At the ωB97X-D3(BJ) level, gaseous SnCl3(OMe)⁻ (doublet, anion of: trichloro(methoxo)tin) shows a largest chlorine–tin–oxygen bond angle of 97 degrees.
According to HSE06 hybrid DFT, O on N's site in a stack of amorphous Ta2O5 between TiN(001) electrodes (in the electrode's outer plane at interface 1, at a site bonded to 1 Ta + 5 Ti, 8.6×10¹³ per cm²) (remark: one site in one model; not checked against measurements) has a formation energy with E<sub>F</sub> at the electrode Fermi level, relative to O<sub>2</sub> and N<sub>2</sub> molecules of -1.66 eV.
At the r2SCAN meta-GGA level, an O vacancy holding one H (charge +1) in non-crystalline In<sub>2</sub>O<sub>3</sub> (remark: not checked against measurements; a learned potential made the glass; without the cell's charged background, about 0.2 eV higher per unit of positive charge; with the core hole its sign may differ; some sites include a lasting rearrangement of the glass) shows a ΔBE(O 1s) (initial state, with defect minus without for the same atoms, mean over O at r ≤ 4 Å from the defect, 12-site average) of 0.08 eV, an initial-state O 1s ⟨E<sub>B</sub>(with defect) − E<sub>B</sub>(without defect)⟩ over the same O atoms within 4 Å of the defect (minimum of 12 sites) of -0.09 eV and an initial-state O 1s binding energy shift (averaged over O atoms within 4 Å of the defect, relative to the same atoms in the defect-free structure, maximum of 12 sites) of 0.19 eV.
According to r²SCAN+rVV10, the reaction O-H* + Ru(tmm)(CO)3 → O-Ru(CO)3(tmm·H)* (Ru(tmm)(CO)3 = tricarbonyl(trimethylenemethane)ruthenium) at a full inhibitor layer of (dimethylamino)trimethylsilane (bound by SiMe3(NMe2) + H* → SiC3H9* + C2H7N; 2.8 per nm²) on a-SiO<sub>2</sub> (4.1 OH/nm²) (supercell area of 1.45 nm²) (remark: an unconfirmed saddle; one patch of a glass that a learned potential made; the slab has a lower form) has a d<sub>TS</sub>(H–C), reacting atoms of 1.22 Å, a d<sub>TS</sub>(Ru–O), reacting atoms of 3.03 Å, a d<sub>TS</sub>(O–H), reacting atoms of 1.54 Å and a d<sub>TS</sub>(Ru–C), reacting atoms of 2.53 Å.
At the r2SCAN meta-GGA level, R3m InGaZnO<sub>4</sub> with Zr substituted for 6.25% of the Ga atoms (7.7×10²⁰ cm⁻³) (Ga and Zn on separate crystal planes, periodically arranged neutral dopants, cell fixed to the undoped r2SCAN one, spin-orbit interaction omitted) (remark: not checked against measurements) shows a calculated E<sub>C</sub> − E<sub>V</sub> of the undoped host of 1.746 eV.
At the r²SCAN + Landauer transport level, the (10-14)[1-210] symmetric tilt GB in hcp Ru (remark: this method missed its lab check; may not be converged) shows a specific resistance of 0.507 fΩ m², an average reflection probability R of 47.0 % and an areal Landauer conductance of 0.9280 ×10¹⁵ S/m².
At the LAK on r²SCAN+rVV10 geometries level, WS<sub>2</sub> (2H polytype, P63/mmc) containing 7.7×10²⁰ Br atoms per cm³ on 2.08% of its S lattice sites (neutral dopants periodically arranged in the layered bulk, cell fixed to the undoped r2SCAN+rVV10 one, spin-orbit interaction omitted) (remark: not checked against measurements; its carriers are neither clearly free nor bound) shows a ΔE<sub>VBM</sub> (doped minus undoped, host cores aligned) of -0.030 eV, a fraction of spectral weight preserved at the valence band edge of 99 %, a Br contribution to the valence band maximum of 0.2 %, a valence band edge spin splitting (minority minus majority) of 0.027 eV, a dopant-induced CB edge shift (host-core reference) of -0.087 eV and a CBM spectral weight of 89 %.
According to TASK on r²SCAN geometries, In<sub>2</sub>O<sub>3</sub> (Ia-3) doped on In sites at an atomic ratio Sn/(Sn + In) = 6.25% (1.9×10²¹ cm⁻³) (neutral dopant in a periodic supercell, site coordinated by 6 O, undoped r2SCAN lattice parameters, site symmetry -3, without SOC) (remark: not checked against measurements; another form is close in energy, and other methods may prefer it) has an ε<sub>F</sub> − ε<sub>c</sub> of 1.607 eV.